Crystal & Space group & Case & Theory & Remark & Surface energy [J/m²] \\
\hline
RuIr2Cu2Al4(100) slab & I-4m2 & 6.1 Å film & DFT-HSE06 & doubtful: it includes the strain energy of another functional's geometry & 0.53 \\
Fr2RbLuF6(110) slab & Fm-3m & 10.2 Å film & r2SCAN+D3(BJ)-ATM & - & 0.36 \\
PtTe(101) slab & P4_2/mmc & 10.2 Å film & DFT-HSE06 & doubtful: it includes the strain energy of another functional's geometry & 0.60 \\
Fe2Co3(0001) slab & R-3m & 12.1 Å film & DFT-HSE06 & doubtful: it includes the strain energy of another functional's geometry & 2.55 \\